{"formula": "VFeRhPt", "sg": "Pmmm, No. 47", "case": "under 6 GPa pressure", "xc": "DFT-PBEsol", "remark": "doubtful", "D(E) averaged from about 0.2 eV below to about 0.2 eV above E_F [states/eV per atom]": 0.613, "average band velocity magnitude at E_F [10⁵ m/s]": 3.423, "spin polarisation of the electronic states near the Fermi level [%]": -41.82, "highest spin magnetic moment among all atomic sites [μ_B]": 2.360, "magnetocrystalline anisotropy energy (MAE, easy axis positive) [meV per atom]": -0.618, "magnetocrystalline anisotropy energy per unit volume (positive values favor an easy axis) [MJ/m³]": -7.720}
{"formula": "infinite-layer LaNiO2", "case": "under 10 GPa pressure", "xc": "vdW-DF-cx", "D(E) averaged from about 0.2 eV below to about 0.2 eV above E_F [states/eV per atom]": 0.313, "average band velocity magnitude at E_F [10⁵ m/s]": 4.818, "highest spin magnetic moment among all atomic sites [μ_B]": 0.000}
{"formula": "Pd7PbP2", "sg": "I4/mmm, No. 139", "xc": "MS-B86bl", "remark": "doubtful", "D(E) averaged from about 0.2 eV below to about 0.2 eV above E_F [states/eV per atom]": 0.424}
{"formula": "Sc2Pt6B", "sg": "Fm-3m, No. 225", "xc": "WC", "D(E) averaged from about 0.2 eV below to about 0.2 eV above E_F [states/eV per atom]": 0.704}